r2SCAN meta-GGA predicts that an O atom (bonded to 1 In and 2 Ga; 3.27 Å from the defect) at an O vacancy holding one H (charge -1; as H on metal; the missing O was bonded to 4 In; nearest metals In at 1.9 Å, In at 2.1 Å, In at 2.4 Å, In at 2.9 Å and Ga at 3.5 Å) in non-crystalline In–Ga–Zn oxide with [In]:[Ga]:[Zn] = 3:2:1 (remark: not checked against measurements; a learned potential made the glass; it may ionize in a larger cell; metals trap two of the electrons, and in HSE06 such forms are almost never as stable as charge +1; without the cell's charged background, about 0.2 eV higher per unit of positive charge; with the core hole its sign may differ) has an initial-state O 1s core-level shift (CLS) from the mean O binding energy in the defect-free film of 0.34 eV and an O 1s binding energy shift in the initial-state approximation, relative to the same atom without the defect of -0.16 eV.
r2SCAN meta-GGA predicts that an O atom (of a hydroxyl; neighbours Ga at 1.99 Å (which has 5 O), Ga at 2.01 Å (5 O); H at 0.966 Å; 0.97 Å from the defect) at interstitial H (charge -1; as a hydroxyl; nearest metals Ga at 2.5 Å, Ga at 2.5 Å, Ga at 2.6 Å, Ga at 3.0 Å and Ga at 3.1 Å) in Ga-Zn-O in the amorphous phase (Ga:Zn at. ratio 2:1) (remark: not checked against measurements; a learned potential made the glass; metals trap two of the electrons; includes a lasting rearrangement of the glass; without the cell's charged background, about 0.2 eV higher per unit of positive charge; with the core hole its sign may differ) has an initial-state O 1s core-level shift (CLS) from the mean O binding energy in the defect-free film of -0.14 eV and an O 1s binding energy shift in the initial-state approximation, relative to the same atom without the defect of 0.46 eV.
r2SCAN meta-GGA predicts that an O atom (bonded to 3 In; 3.10 Å from the defect) at an O vacancy (charge 0; the missing O was bonded to 3 Ga; nearest metals Ga at 1.4 Å, Ga at 1.6 Å, Ga at 2.3 Å, In at 3.2 Å and In at 3.7 Å) in amorphous In-Ga oxide (In:Ga = 1:2) (remark: not checked against measurements; a learned potential made the glass; includes a lasting rearrangement of the glass; with the core hole its sign may differ) has an initial-state O 1s core-level shift (CLS) from the mean O binding energy in the defect-free film of -0.19 eV and an O 1s binding energy shift in the initial-state approximation, relative to the same atom without the defect of 0.11 eV.
r2SCAN meta-GGA predicts that an O atom (bonded to 3 In and 1 Ga; 3.65 Å from the defect) at interstitial H (charge -1; as H on metal; nearest metals In at 1.8 Å, In at 2.0 Å, Ga at 2.4 Å, Ga at 3.3 Å and Ga at 3.6 Å) in In-Ga-O in the amorphous phase (In:Ga at. ratio 2:1) (remark: not checked against measurements; a learned potential made the glass; usually not the lowest form at this charge; without the cell's charged background, about 0.2 eV higher per unit of positive charge; with the core hole its sign may differ) has an initial-state O 1s core-level shift (CLS) from the mean O binding energy in the defect-free film of -0.11 eV and an O 1s binding energy shift in the initial-state approximation, relative to the same atom without the defect of 0.18 eV.
r2SCAN meta-GGA predicts that an O atom (bonded to 3 In; 3.95 Å from the defect) at an O vacancy with one H 3.9 Å away (charge -1; as H on metal; the missing O was bonded to 2 In and 1 Ga; the metals nearest to the vacant site are In at 1.6 Å, In at 2.0 Å, In at 2.9 Å, In at 3.5 Å and Ga at 3.5 Å) in low-density amorphous InGaZnO₄ (5.24 g/cm³) (remark: not checked against measurements; a learned potential made the glass; metals trap two of the electrons, and in HSE06 such forms are almost never as stable as charge +1; without the cell's charged background, about 0.2 eV higher per unit of positive charge; with the core hole its sign may differ) has an initial-state O 1s core-level shift (CLS) from the mean O binding energy in the defect-free film of -0.61 eV and an O 1s binding energy shift in the initial-state approximation, relative to the same atom without the defect of -0.12 eV.
r2SCAN meta-GGA predicts that an O atom (bonded to 3 Ga; 3.27 Å from the defect) at an O vacancy holding one H (charge +1; as H on metal; the missing O was bonded to 1 In, 1 Ga and 1 Zn; nearest metals Ga at 2.1 Å, Zn at 2.1 Å, In at 2.7 Å, Ga at 2.7 Å and Zn at 3.1 Å) in amorphous In-Ga-Zn oxide (In:Ga:Zn = 1:4:1) (remark: not checked against measurements; a learned potential made the glass; without the cell's charged background, about 0.2 eV higher per unit of positive charge; with the core hole its sign may differ) has an initial-state O 1s core-level shift (CLS) from the mean O binding energy in the defect-free film of 0.31 eV and an O 1s binding energy shift in the initial-state approximation, relative to the same atom without the defect of 0.24 eV.
r2SCAN meta-GGA predicts that an O atom (bonded to 3 In and 1 Ga; 3.69 Å from the defect) at interstitial H (charge -1; as a hydroxyl; nearest metals Ga at 2.3 Å, Ga at 2.6 Å, In at 2.6 Å, Ga at 2.6 Å and In at 2.7 Å) in In-Ga-O in the amorphous phase (In:Ga at. ratio 1:1) (remark: not checked against measurements; a learned potential made the glass; metals trap two of the electrons, and in HSE06 such forms are almost never as stable as charge +1; includes a lasting rearrangement of the glass; without the cell's charged background, about 0.2 eV higher per unit of positive charge; with the core hole its sign may differ) has an initial-state O 1s core-level shift (CLS) from the mean O binding energy in the defect-free film of -0.16 eV and an O 1s binding energy shift in the initial-state approximation, relative to the same atom without the defect of -0.14 eV.
r2SCAN meta-GGA predicts that an O atom (bonded to 2 In and 1 Zn; 3.11 Å from the defect) at an O vacancy (charge 0; the missing O was bonded to 3 In; nearest metals In at 1.9 Å, In at 2.0 Å, In at 2.6 Å, Ga at 2.7 Å and Ga at 3.2 Å) in amorphous In-Ga-Zn oxide (In:Ga:Zn = 2:1:3) (remark: not checked against measurements; a learned potential made the glass; with the core hole its sign may differ) has an initial-state O 1s core-level shift (CLS) from the mean O binding energy in the defect-free film of -0.64 eV and an O 1s binding energy shift in the initial-state approximation, relative to the same atom without the defect of -0.12 eV.
r2SCAN meta-GGA gives an O atom (bonded to 2 Ga and 1 Zn; 2.97 Å from the defect) at interstitial H (charge -1; as a hydroxyl; nearest metals Zn at 2.5 Å, Ga at 2.5 Å, Zn at 2.5 Å, Ga at 2.6 Å and Ga at 3.0 Å) in Ga-Zn-O in the amorphous phase (Ga:Zn at. ratio 1:1) (remark: not checked against measurements; a learned potential made the glass; metals trap two of the electrons; includes a lasting rearrangement of the glass; without the cell's charged background, about 0.2 eV higher per unit of positive charge; with the core hole its sign may differ) an initial-state O 1s core-level shift (CLS) from the mean O binding energy in the defect-free film of 0.07 eV and an O 1s binding energy shift in the initial-state approximation, relative to the same atom without the defect of 0.14 eV.
r2SCAN meta-GGA predicts that an O atom (bonded to 3 Ga; 2.77 Å from the defect) at interstitial H (charge -1; as a hydroxyl; nearest metals Ga at 2.5 Å, Ga at 2.5 Å, Ga at 2.5 Å, Zn at 2.6 Å and Ga at 3.2 Å) in amorphous Ga-Zn oxide (Ga:Zn = 5:1) (remark: not checked against measurements; a learned potential made the glass; metals trap two of the electrons; without the cell's charged background, about 0.2 eV higher per unit of positive charge; with the core hole its sign may differ) has an initial-state O 1s core-level shift (CLS) from the mean O binding energy in the defect-free film of 0.53 eV and an O 1s binding energy shift in the initial-state approximation, relative to the same atom without the defect of 0.02 eV.
r2SCAN meta-GGA gives an O atom (bonded to 3 In and 1 Zn; 3.66 Å from the defect) at an O vacancy holding one H (charge +1; as H on metal; the missing O was bonded to 3 In and 1 Zn; nearest metals In at 2.0 Å, Zn at 2.2 Å, In at 2.2 Å, In at 2.7 Å and Zn at 3.3 Å) in In-Zn-O in the amorphous phase (In:Zn at. ratio 2:1) (remark: not checked against measurements; a learned potential made the glass; without the cell's charged background, about 0.2 eV higher per unit of positive charge; with the core hole its sign may differ) an initial-state O 1s core-level shift (CLS) from the mean O binding energy in the defect-free film of 0.37 eV and an O 1s binding energy shift in the initial-state approximation, relative to the same atom without the defect of -0.12 eV.
r2SCAN meta-GGA gives an O atom (bonded to 1 In and 2 Ga; 3.20 Å from the defect) at an O vacancy (charge 0; the missing O was bonded to 1 Ga and 3 Zn; nearest metals Ga at 1.6 Å, Zn at 1.7 Å, Zn at 1.8 Å, Zn at 2.7 Å and Zn at 3.0 Å) in amorphous In-Ga-Zn oxide (In:Ga:Zn = 1:3:6) (remark: not checked against measurements; a learned potential made the glass; with the core hole its sign may differ) an initial-state O 1s core-level shift (CLS) from the mean O binding energy in the defect-free film of -0.30 eV and an O 1s binding energy shift in the initial-state approximation, relative to the same atom without the defect of -0.20 eV.
r2SCAN meta-GGA predicts that an O atom (of a hydroxyl; neighbours In at 2.20 Å (which has 5 O), In at 2.20 Å (6 O), Ga at 2.29 Å (5 O); H at 0.994 Å; 0.99 Å from the defect) at interstitial H (charge -1; as a hydroxyl; nearest metals In at 2.6 Å, In at 2.6 Å, Ga at 2.7 Å, Ga at 2.8 Å and Ga at 3.0 Å) in amorphous In-Ga-Zn oxide (In:Ga:Zn = 1:2:1) (remark: not checked against measurements; a learned potential made the glass; metals trap two of the electrons, and in HSE06 such forms are almost never as stable as charge +1; includes a lasting rearrangement of the glass; without the cell's charged background, about 0.2 eV higher per unit of positive charge; with the core hole its sign may differ) has an initial-state O 1s core-level shift (CLS) from the mean O binding energy in the defect-free film of 0.39 eV and an O 1s binding energy shift in the initial-state approximation, relative to the same atom without the defect of 1.31 eV.
r2SCAN meta-GGA predicts that an O atom (neighbours Ga at 1.87 Å (which has 4 O), Ga at 1.88 Å (4 O), In at 2.07 Å (4 O)) in non-crystalline In–Ga–Zn oxide with [In]:[Ga]:[Zn] = 10:1:1 (quenched, defect-free, sample ID 6) (remark: not checked against measurements; a learned potential made the glass) has an initial-state O 1s core-level shift (CLS) from the mean O binding energy in the defect-free film of 0.90 eV.
r2SCAN meta-GGA gives an O atom (bonded to 3 Ga; 2.83 Å from the defect) at an O vacancy with one H 2.9 Å away (charge -1; as H on metal; the missing O was bonded to 3 Ga; the metals nearest to the vacant site are Ga at 1.3 Å, Ga at 1.6 Å, Ga at 2.6 Å, Ga at 3.5 Å and Ga at 3.5 Å) in amorphous Ga₂O₃ (a-Ga₂O₃) (remark: not checked against measurements; a learned potential made the glass; metals trap two of the electrons; without the cell's charged background, about 0.2 eV higher per unit of positive charge; with the core hole its sign may differ) an initial-state O 1s core-level shift (CLS) from the mean O binding energy in the defect-free film of -0.85 eV and an O 1s binding energy shift in the initial-state approximation, relative to the same atom without the defect of -0.41 eV.
r2SCAN meta-GGA gives an O atom (bonded to 2 Ga and 1 Zn; 3.41 Å from the defect) at an O vacancy with one H 3.9 Å away (charge -1; as H on metal; the missing O was bonded to 2 Ga and 1 Zn; the metals nearest to the vacant site are Zn at 1.2 Å, Ga at 1.8 Å, Ga at 2.2 Å, Zn at 3.1 Å and Zn at 3.6 Å) in non-crystalline In–Ga–Zn oxide with [In]:[Ga]:[Zn] = 1:3:2 (remark: not checked against measurements; a learned potential made the glass; metals trap two of the electrons, and in HSE06 such forms are almost never as stable as charge +1; includes a lasting rearrangement of the glass; without the cell's charged background, about 0.2 eV higher per unit of positive charge; with the core hole its sign may differ) an initial-state O 1s core-level shift (CLS) from the mean O binding energy in the defect-free film of -0.34 eV and an O 1s binding energy shift in the initial-state approximation, relative to the same atom without the defect of 0.17 eV.